formula; symmetry; case; functional; result; measured
GaAl6N3As4; R3m, no. 160; on the lattice of GaAl6N3P4; DFT-HSE06; average DOS within approximately ±0.4 eV of the Fermi level 0.048 states/eV per atom; -
PtAl5; I4/mcm, no. 140; -; DFT-HSE06; average DOS within approximately ±0.4 eV of the Fermi level 0.191 states/eV per atom; -
Al3N2As; Cm, no. 8; -; optPBE-vdW; average DOS within approximately ±0.4 eV of the Fermi level 0.079 states/eV per atom; -
AlB2-type MnB2; P6/mmm, no. 191; -; DFT (LDA); "average DOS within approximately ±0.4 eV of the Fermi level 0.330 states/eV per atom; highest spin moment of any atom 1.896 μ_B"; ordered moment 2.6 μB (for Mn, 77 K)
Nb2Cr3Mo; R-3m, no. 166; -; DFT-r2SCAN; "average DOS within approximately ±0.4 eV of the Fermi level 1.054 states/eV per atom; highest zone-center phonon frequency of the computed cell 393.6 cm^-1; excess enthalpy over a mechanical mixture of Fd-3m NbCr2 and Fd-3m NbMo2 25.26 meV/atom"; -
CaMg3La2; P4/mmm, no. 123; -; DFT-HSE06; "average DOS within approximately ±0.4 eV of the Fermi level 0.746 states/eV per atom; highest zone-center phonon frequency of the computed cell 203.6 cm^-1"; -
LaYCoNiSe6; R3, no. 146; -; WC; average DOS within approximately ±0.4 eV of the Fermi level 0.658 states/eV per atom; -
AgC2S2O6F6; P-1, no. 2; -; r²SCAN+D3(BJ); average DOS within approximately ±0.4 eV of the Fermi level 0.134 states/eV per atom; -